Compound & Space group & Case & Theory & Remark & Electron work function [eV] \\
\hline
SnZr$_{2}$ (001) & #62 & 4.6 Å film & LDA & - & 4.2 \\
SnCuCa (10$\bar{1}$0) & #189 & 6.4 Å film & vdW-DF3-opt2 & - & 3.2 \\
Au$_{5}$Ta (100) & #12 & 11.9 Å film & SCAN+rVV10 & - & 4.7 \\
MnTaGe (10$\bar{1}$0) & #189 & 16.7 Å film & r2SCAN & doubtful & 4.2 \\
AgTi$_{2}$ (100) & #139 & 5.8 Å film & BEEF-vdW & - & 3.7 \\
InAl2 & P-3m1 & (11-20) surface, 4.5 Å film & PBEsol & - & 4.2 \\
Ru$_{5}$Ta (10$\bar{1}$0) & #189 & 16.4 Å film & SG4 & - & 4.4 \\
Ta$_{2}$Te$_{3}$ & - & $\mathrm{Se_{Te}}$ (site 1 of 3) in a sheet, 1 in 18 & PBEsol & - & 4.3 \\
Au$_{2}$Sb (0001) & #194 & 17.1 Å film & r²SCAN+SOC & - & 4.7 \\
SnGaAu$_{2}$La (100) & #129 & 9.1 Å film & optB88-vdW & - & 4.0 \\
Ga$_{2}$Y$_{4}$N & - & (001)-oriented slab, about 15 Å thick (on the ordered crystal's own axes), with Sc for the outermost Y & r2SCAN & - & 3.0 \\
GaPd$_{2}$SrSi (100) & #129 & 8.6 Å film & r2SCAN & - & 3.6 \\